MACE-MPA-0 (machine-learned potential) run on Zn2Cd3S3Se2 (R3m, No. 160) finished: lowest optical phonon frequency at Γ (imaginary shown as negative) = 24.19 cm⁻¹
hybrid DFT (HSE06) run on CuGa3Sb2Se2 (P-4m2, No. 115), constrained to the CuGa3As2Se2 lattice finished: lowest optical phonon frequency at Γ (imaginary shown as negative) = 33.35 cm⁻¹
HISS run on CdMg2S2Se (R3m, No. 160), pressure: 2 GPa finished: lowest optical phonon frequency at Γ (imaginary shown as negative) = 46.12 cm⁻¹
DFT (r2SCAN) run on SrZnTeO5 (C2/c, No. 15) finished: lowest optical phonon frequency at Γ (imaginary shown as negative) = 52.79 cm⁻¹
DFT (LDA) run on ZrRuAg2 (I4/mmm, No. 139) finished: lowest optical phonon frequency at Γ (imaginary shown as negative) = 129.5 cm⁻¹
DFT (LDA) run on TiAgZn (P-6m2, No. 187) finished: lowest optical phonon frequency at Γ (imaginary shown as negative) = 54.15 cm⁻¹
DFT-PBEsol run on AgF (P6_3/mmc, No. 194), biaxial ε∥ = +1.2%, (0001) plane finished: lowest optical phonon frequency at Γ (imaginary shown as negative) = 50.16 cm⁻¹
DFT (r2SCAN) run on K2PdSe2 (Cmc2_1, No. 36) finished: lowest optical phonon frequency at Γ (imaginary shown as negative) = 18.90 cm⁻¹, mean electronic dielectric constant ε∞ = 5.708, polarization-averaged long-wavelength refractive index = 2.389
DFT-PBEsol run on TaAlN (P4/nmm, No. 129) finished: lowest optical phonon frequency at Γ (imaginary shown as negative) = 89.52 cm⁻¹
PET-OMAD-S (machine-learned potential) run on Nb4CN (I-4m2) finished: lowest optical phonon frequency at Γ (imaginary shown as negative) = 147.1 cm⁻¹
DFT (r2SCAN) run on CuAu2AsTe4 (I-42m, No. 121) finished: lowest optical phonon frequency at Γ (imaginary shown as negative) = 33.18 cm⁻¹
DFT (r2SCAN) run on PtSi2 (Pnnm, No. 58) finished: lowest optical phonon frequency at Γ (imaginary shown as negative) = 94.53 cm⁻¹
r²SCAN+D3(BJ) run on AuC4N3 (Ima2, No. 46) (remark: doubtful: it relaxed to a cell whose proportions differ from the given one's by over 8%) finished: lowest optical phonon frequency at Γ (imaginary shown as negative) = -117.8 cm⁻¹
DFT (r2SCAN) run on TiPdGe (F-43m, No. 216), biaxial ε∥ = +0.75%, (110) plane finished: lowest optical phonon frequency at Γ (imaginary shown as negative) = 200.5 cm⁻¹
DFT-PBEsol run on HfTaNbAu (F-43m, No. 216) finished: lowest optical phonon frequency at Γ (imaginary shown as negative) = 121.3 cm⁻¹, e-ph coupling constant = 0.495, electron mean free path at 300 K = 3.525 nm
hybrid DFT (HSE06) run on cubic BaMoO3, uniaxial ε_[001] = +1%, ε⊥ = 0 finished: lowest optical phonon frequency at Γ (imaginary shown as negative) = 139.7 cm⁻¹
DFT (r2SCAN) run on CdAlSiN3 (P2_1, No. 4), biaxial ε∥ = +3%, (100) plane finished: lowest optical phonon frequency at Γ (imaginary shown as negative) = 108.8 cm⁻¹
DFT (r2SCAN) run on Sr2Ag2AsPO8 (Amm2), +2% uniaxial strain along [010] finished: lowest optical phonon frequency at Γ (imaginary shown as negative) = 33.99 cm⁻¹, mean electronic dielectric constant ε∞ = 3.278, polarization-averaged long-wavelength refractive index = 1.810
hybrid DFT (HSE06) run on BaIr2Ni (R-3m, No. 166) finished: lowest optical phonon frequency at Γ (imaginary shown as negative) = 35.23 cm⁻¹
DFT (LDA) run on B2 PdIn, biaxial ε∥ = -1%, (111) plane finished: lowest optical phonon frequency at Γ (imaginary shown as negative) = 141.3 cm⁻¹
DFT-PBEsol run on Sn4SSeTe2 (R3m, No. 160), biaxial ε∥ = +2.4%, (11-20) plane (remark: doubtful: the cells may differ in a second way, such as a distortion that only some of them made, so their differences needn't come from the stated change) finished: lowest optical phonon frequency at Γ (imaginary shown as negative) = 42.27 cm⁻¹
PET-OMAD-S (machine-learned potential) run on HfVInC (P-3m1, No. 164) finished: lowest optical phonon frequency at Γ (imaginary shown as negative) = 58.53 cm⁻¹
WC run on ZnTe (P6_422, No. 181) finished: lowest optical phonon frequency at Γ (imaginary shown as negative) = 43.79 cm⁻¹
hybrid DFT (HSE06) run on BaCoCuP2 (I-4m2, No. 119) finished: lowest optical phonon frequency at Γ (imaginary shown as negative) = 65.12 cm⁻¹
MACE-MPA-0 (machine-learned potential) run on HfZrAg (P4/nmm, No. 129) finished: lowest optical phonon frequency at Γ (imaginary shown as negative) = 62.43 cm⁻¹
HISS run on 2H-AuAlO2 (P6_3/mmc, No. 194) finished: lowest optical phonon frequency at Γ (imaginary shown as negative) = 63.11 cm⁻¹
SevenNet-0 (machine-learned potential) run on TaVIr6Al4 (I4/mmm, No. 139), ε_[001] = +2.4%, uniaxial finished: lowest optical phonon frequency at Γ (imaginary shown as negative) = 41.95 cm⁻¹
HSEsol run on ScSn (Cmcm) finished: lowest optical phonon frequency at Γ (imaginary shown as negative) = 73.81 cm⁻¹
rigid-ion Morse (force field) run on alpha-PbO2-type GeO2, under +1.8% shear between [001] and [010] finished: lowest optical phonon frequency at Γ (imaginary shown as negative) = 188.9 cm⁻¹
MACE-MPA-0+D3(BJ) (machine-learned potential) run on thortveitite-type Sc2Ge2O7, biaxial ε∥ = -0.75%, (100) plane finished: lowest optical phonon frequency at Γ (imaginary shown as negative) = -48.81 cm⁻¹
vdW-DF3-opt2 run on SrP (Immm, No. 71), constrained to the SrAs lattice finished: lowest optical phonon frequency at Γ (imaginary shown as negative) = 104.5 cm⁻¹
DFT-PBEsol run on RbCaSbBr6 (P312, No. 149) finished: lowest optical phonon frequency at Γ (imaginary shown as negative) = 18.89 cm⁻¹, mean electronic dielectric constant ε∞ = 3.405, polarization-averaged long-wavelength refractive index = 1.845, extraordinary minus ordinary refractive index = -0.151